[DFT-r2SCAN] TaTiGe2 (#38), (010)-oriented surface, film 7.5 angstroms in thickness (remark: doubtful: it includes the strain energy of another functional's geometry): surface energy = 1.68 J m-2
[DFT-PBE] HfZrC2 (P4/nmm), (100) surface, 4.9 Å film (remark: doubtful: it includes the strain energy of another functional's geometry): surface energy = 3.55 J m-2